- cubic Ca(110)/hexagonal ZnO(11-20): r²SCAN+rVV10 (remark: this method failed a lab check: work of separation) work of separation W_sep 3.42 J/m2
- P63/mmc Sr(0001) on F-43m GaP(110): r²SCAN+rVV10 with HSE06 band edges (remark: this method failed a lab check: a barrier's change between two metals on one substrate) n-type Schottky barrier height 1.15 eV, p-type Schottky barrier height 1.06 eV
- rocksalt tantalum(IV) carbide: r²SCAN+rVV10 net magnetic moment μ 0.00 μB per atom
- P21/c BaO2H2(001) on Fd-3m Si(111): r²SCAN+rVV10 with HSE06 band edges valence band lineup (film measured from the substrate) -2.54 eV, conduction band lineup (film measured from the substrate) 2.82 eV
- monolayer Mo0.75W0.25Te2 stacked on monolayer ZrNCl: r²SCAN+rVV10 with HSE06 band edges (remark: this method failed a lab check: barrier for holes) valence band lineup (bottom layer measured from the top layer) -2.47 eV
- cubic Cs2TeCl6(110)/cubic ZnS(110): r²SCAN+rVV10 work of separation W_sep 0.309 J/m2, minimum atom–atom distance between film and substrate 2.53 Å, interface dipole Δ -1.11 eV
- Ga/ZnTe(001) interface: r²SCAN with HSE06 band edges (remark: this method failed a lab check: a barrier's change between two contacts on one III–V crystal; this method failed a lab check: a barrier's change between two nitrides or other such compounds on Si or Ge) n-type Schottky barrier height 1.00 eV, p-type Schottky barrier height 0.957 eV
- hexagonal MoTe2(0001)/tetragonal Ag2BaGeS4(110): r²SCAN+rVV10 work of separation W_sep 0.431 J/m2, minimum atom–atom distance between film and substrate 2.75 Å, interface dipole Δ -0.403 eV
- MgGa2SnN4 (space group I-42m): r²SCAN+rVV10 mean atomic volume 12.5 Å³/atom
- L21 InTiPd2: r²SCAN shear elastic modulus 32 GPa, Young's modulus 90 GPa
- tetragonal BiOCl(001)/tetragonal BiOBr(001): r²SCAN+rVV10 work of separation W_sep 0.380 J/m2, minimum atom–atom distance between film and substrate 3.64 Å, interface dipole Δ 0.0913 eV
- cubic GaAs(100)/orthorhombic YCuS2(100): r²SCAN+rVV10 work of separation W_sep 0.638 J/m2, minimum atom–atom distance between film and substrate 2.48 Å, interface dipole Δ 0.216 eV
- orthorhombic TiGe2(111)/hexagonal NiSb(10-11): r²SCAN+rVV10 work of separation W_sep 2.19 J/m2, minimum atom–atom distance between film and substrate 2.28 Å, work function difference (film minus the substrate) -0.00223 eV
- orthorhombic PtO2(110) on top of cubic Si(100), fit 3: r²SCAN+rVV10 with HSE06 band edges valence band lineup (film measured from the substrate) -0.965 eV, conduction band lineup (film measured from the substrate) 0.0329 eV
- cubic VFeSb(110) on top of cubic Ge(100), fit 3: r²SCAN+rVV10 with HSE06 band edges valence band lineup (film measured from the substrate) -0.765 eV, conduction band lineup (film measured from the substrate) 0.00905 eV
- orthorhombic InS(010) on top of B3 BeTe(110): r²SCAN+rVV10 with HSE06 band edges valence band lineup (film measured from the substrate) -0.563 eV, conduction band lineup (film measured from the substrate) -1.06 eV
- orthorhombic BaCl2(001) on top of hexagonal GaS(0001): r²SCAN+rVV10 with HSE06 band edges valence band lineup (film measured from the substrate) -1.11 eV, conduction band lineup (film measured from the substrate) 2.86 eV
- CdCl2 on PdS2: r²SCAN+rVV10 binding energy per unit area 11.1 meV/Å^2, interlayer distance d 3.29 Å, interface dipole Δ -0.0625 eV
- hexagonal BeO(11-20) on top of half-Heusler NdPdBi(110): r²SCAN+rVV10 with HSE06 band edges (remark: 4f levels left out) valence band lineup (film measured from the substrate) -5.48 eV, conduction band lineup (film measured from the substrate) 3.90 eV
- cubic TiN(100)/tetragonal K2UO4(001): r²SCAN+rVV10 (remark: this method failed a lab check: work of separation) work of separation W_sep 0.769 J/m2
- body-centered cubic Li(110)/orthorhombic Si2N2O(110): r²SCAN+rVV10 (remark: this method failed a lab check: work of separation) work of separation W_sep 2.44 J/m2
- Pt(111) on a BaSO4(001) (baryte type) substrate: r²SCAN+rVV10 equilibrium interfacial distance d_0 2.27 Å
- Ni6Fe5Ge (space group P4/mmm, no. 123): r²SCAN shear elastic modulus 74 GPa, Young's modulus 197 GPa
- delafossite PtCoO2(0001)/cubic GaP(111)B: r²SCAN+rVV10 (remark: this method failed a lab check: work of separation) work of separation W_sep 4.27 J/m2
- Ag(001) on a SiO2(0001) (quartz structure) substrate: r²SCAN+rVV10 (remark: this method failed a lab check: a work of adhesion's change between two substrates) work of separation W_sep 0.320 J/m2, interfacial work of adhesion (bounded above by 2γ of the metal) 0.315 J/m2, contact angle 139 deg [measured: Ag on SiO2: work of adhesion = 0.174 J/m² (1373 K, liquid metal, in He-5%H2, sessile drop)]
- interface of MgSe with MgSeTe (Te fraction 0.25) on a (001) InP substrate: HSE06 + SOC conduction band lineup (second layer measured from the first layer) 0.0641 eV, valence band lineup (first layer measured from the second layer) -0.752 eV, calculated E_g(first layer) 3.52 eV, calculated E_g(second layer) 2.84 eV
- rhombohedral B6P(10-11) on top of monoclinic HfS3(001): r²SCAN+rVV10 with HSE06 band edges valence band lineup (film measured from the substrate) -0.905 eV, conduction band lineup (film measured from the substrate) 0.360 eV
- I4/m Ta4N5(100) on Pmmn Ag3Sn(001): r²SCAN+rVV10 work of separation W_sep 1.63 J/m2, minimum atom–atom distance between film and substrate 2.28 Å, work function difference (film minus the substrate) -1.01 eV
- rhombohedral GeTe(11-20) on top of spinel MgSc2S4(110): r²SCAN+rVV10 with HSE06 band edges valence band lineup (film measured from the substrate) 1.83 eV, conduction band lineup (film measured from the substrate) -0.0709 eV
- cubic BaF2(111) on top of B1 KF(100): r²SCAN+rVV10 with HSE06 band edges valence band lineup (film measured from the substrate) -0.340 eV, conduction band lineup (film measured from the substrate) 0.0949 eV
- monolayer WSi2N4 stacked on monolayer HgI2: r²SCAN+rVV10 with HSE06 band edges conduction band lineup (top layer measured from the bottom layer) 0.956 eV
- ThYN2 (space group P4/mmm, no. 123): r²SCAN first-step mass gain due to Cu uptake 24.3 %